| Formula | Case | Method | Remark | Binding energy (positive if bound) relative to interstitial F 7.3 Å into the 4H-SiC (Fermi level at the VBM of 4H-SiC) [eV] | Binding energy (positive if bound) relative to interstitial F 7.3 Å into the 4H-SiC (Fermi level at mid-gap of 4H-SiC) [eV] | Binding energy (positive if bound) relative to interstitial F 7.3 Å into the 4H-SiC (Fermi level at the CBM of 4H-SiC) [eV] |
|---|---|---|---|---|---|---|
| undercoordinated C site (three Si neighbors, one dangling bond) to which F has been added near the boundary between SiO2 and the polar planes of 4H-SiC | 1.0 Å inside 4H-SiC from interface 2, SiO2/4H-SiC on the (000-1) C face | HSE06 | one site in one model; the site was built around H, so may be tight; a lower structure may be missing; not checked against measurements | 3.53 | 4.16 | 1.22 |